Crystal; Space group; Method; Result
Sr2Zn4AlSn3; P-4m2; r2SCAN; "states at the Fermi level per eV per atom of its element (Sr 4d) 0.22; states at the Fermi level per eV per atom of its element (Zn 3d) 0.009; states at the Fermi level per eV per atom of its element (Al 3p) 0.34; states at the Fermi level per eV per atom of its element (Sn 5s) 0.030; states at the Fermi level per eV per atom of its element (Sn 5p) 0.27"
Ag₅In; No. 38; r2SCAN; "states at the Fermi level per eV per atom of its element (Ag 4d) 0.036; states at the Fermi level per eV per atom of its element (In 5s) 0.096; states at the Fermi level per eV per atom of its element (In 5p) 0.38"
Y₅Fe₂Ag₂; No. 64; r2SCAN; "states at the Fermi level per eV per atom of its element (Y 4d) 1.02; states at the Fermi level per eV per atom of its element (Fe 3d) 0.83; states at the Fermi level per eV per atom of its element (Ag 4d) 0.042"
CaLa₅Ag₆; No. 65; r2SCAN; "states at the Fermi level per eV per atom of its element (Ca 3d) 0.43; states at the Fermi level per eV per atom of its element (La 5d) 1.13; states at the Fermi level per eV per atom of its element (La 4f) 0.13; states at the Fermi level per eV per atom of its element (Ag 4d) 0.066"